DFT results

r²SCAN gives BiCa2CoO6 (C2/m, #12) a mean bond length between the Co site and its 6 nearest neighbours of 1.925 Å.

r²SCAN gives LiCoFeO3 (C2) a mean bond length between the Co site and its 6 nearest neighbours of 2.032 Å.

r²SCAN gives Co2Si4TiW (P2/m, #10) a mean bond length between the Co site and its 6 nearest neighbours of 2.374 Å.

r²SCAN gives ordered Ba0.5Ca0.5CoO4 (C2, #5) a mean bond length between the Co site and its 6 nearest neighbours of 1.865 Å.